DFT results

crystal  symmetry  system  theory  remark  result  measured
SrGe7N10  Pc, No. 7  -  r²SCAN with the gap of HSE06, with independent particles  -  Im(ñ) of the film at 532 nm 0.00; film n at 532 nm 2.12  -
LiTaSe2  R3m, No. 160  -  r²SCAN+rVV10  -  average volume per atom 17.8 A^3/atom  -
RbCdInSe3  C2/c, No. 15  -  r²SCAN+rVV10  -  theoretical density 4.84 g/cm³; ΔE vs. competing phases -6 meV per atom; cohesive energy Ec 3.14 eV per atom  -
CaZr4P5  R-3m  -  r²SCAN, for the best-conducting or the mean polarisation  above a zero of ε1 at 1.55 eV that is too damped to count  first plasmon energy Ep (best-conducting or mean polarisation) 17.95 eV  -
Bi2S3  R-3m  -  r²SCAN+rVV10  -  K0 35 GPa  Bi2S3 (Pnma): bulk modulus 36.6 GPa
AgZn3  Pm-3m  -  r²SCAN, from the Fermi surface  -  average plasma frequency ωp 9.41 eV  -
WRe  P4/nmm, No. 129  -  r2SCAN  -  E_f 0.09 eV per atom  -
LuBiSc2Mo2O12  P2/c  temperature: 300  Boltzmann equation in PET-MAD, on a structure that the potential relaxed and DFT didn't  -  MLIP-BTE fraction of phonon thermal conductivity arising from intermode tunneling at room temperature 45.81 %; 4-phonon scattering normalised by total scattering for heat-transporting modes at room temperature (phonon Boltzmann equation, MLFF) 6.2 %; phonon mean free path at 50% cumulative lattice thermal conductivity at room temperature (BTE, machine-learning potential) 2.8 nm; κ_lat (a axis, 300 K, MLIP-BTE) 1.58 W/m-K; lattice thermal conductivity along the b axis at room temperature from the Boltzmann transport equation with a machine-learning potential 1.25 W/m-K; c-axis κ_lat at room temperature from Boltzmann transport with a machine-learned force field 1.74 W/m-K  -
Ag3Cu8AuO6  C2/m, No. 12  -  phonons at Γ and the response to a field (r²SCAN+U)  -  static relative permittivity supplied to AMSET 8.5; effective polar-mode energy Epo 17 meV  -
Na3VMn6Ga2As8  P-3m1, No. 164  (20-21)-oriented surface  r2SCAN  -  surface energy σ 0.81 J/m2  -
magnesium polonide (MgPo)  R-3m, No. 166  temperature: 900, bands: hse06, carriers: electrons, doping: 19  perturbation theory (r²SCAN)  -  high-frequency dielectric constant ε∞ used in the AMSET calculation 9.9  -
InRh3S6  I41/amd, No. 141  -  r²SCAN+rVV10  -  E_f -0.63 eV per atom  -
Zr3B2C2  R-3m  -  PBEsol  -  shear elastic modulus 197 GPa; E 463 GPa  -
MgMnS2  P-4m2, No. 115  -  HSE06  -  computed band gap 4.07 eV  -
Zr2OsPtSb2  P-4m2, No. 115  -  PBEsol  -  magnetic moment 0.00 μB per atom  -
ordered SrZr0.5Ti0.5B2O6  P-1, No. 2  -  DD-RSH-CAM with spin-orbit coupling  -  computed band gap 7.08 eV  -
SrMg3Ag2  P6/mmm, No. 191  -  r2SCAN  -  shear elastic modulus 21 GPa; E 54 GPa  -
WReIrB6  Ama2, No. 40  -  r2SCAN  -  shear elastic modulus 250 GPa; E 600 GPa  -
Rb3AgAu3  Imm2, No. 44  -  r²SCAN+rVV10  -  average volume per atom 32.9 A^3/atom  -
V3B8  Fmmm  (101) surface  r2SCAN  -  E_vac − EF 4.79 eV  -
In4Se3  Pnma  -  r2SCAN  -  E_f -0.54 eV per atom  -
Sc6AlB10S2  P-6m2  (0001) surface  r2SCAN  -  surface energy σ 1.65 J/m2  -
Na2TaWO6  R-3  -  phonons alone in r²SCAN, at 300 K  -  mean free path of conduction electrons at room temperature with the r2SCAN meta-GGA 15.5 nm  -
OsSb3  Im-3  -  PBEsol  -  theoretical density 9.14 g/cm³; ΔE vs. competing phases 75 meV per atom; electronic density of states at the Fermi level N(EF) 1.17 per eV per atom  -
Cu4Zn3Si  R-3m, No. 166  -  r2SCAN  -  average volume per atom 12.3 A^3/atom  -
SnTaO3N  Cm  -  r2SCAN  -  computed smallest valence-to-conduction band separation at the same k-point 2.01 eV  -
NiCo2Se4  Fd-3m, No. 227  spin-orbit: if heavy  r2SCAN  -  line resistivity at 8 nm linewidth and 300 K (square cross-section, r2SCAN with any spin-orbit coupling correction) 69.3 μΩ cm  -
Ca7Si2Bi2  R-3m  temperature: 900, bands: hse06, carriers: holes, doping: 19  r²SCAN's bands fitted to HSE06's (with spin-orbit coupling)  -  electronic band gap used (HSE06 hybrid functional, spin-orbit effects included) 0.76 eV  -
TaWSi4  P4/mmm, No. 123  -  r²SCAN+rVV10  -  computed band gap 0.00 eV  -
CuNi8F24  Pmmm, No. 47  wavelength: 555, thickness: 200  r2SCAN  -  lowest of the three principal plasma energies 1.87 eV; intermediate-to-maximum principal plasma frequency ratio 0.97; R at 555 nm 6 %; localised surface plasmon Q factor (−ε1/ε2) for 555 nm light 0.00; CIE L* 34; CIE a* 23  -
Ir2Al3  P-4c2, No. 116  -  r2SCAN  -  square root of the Fermi-surface average of v_F² 5.60 10⁵ m/s  -
Sc6In2O  Fm-3m, No. 225  -  r2SCAN  -  E_f -1.04 eV per atom  -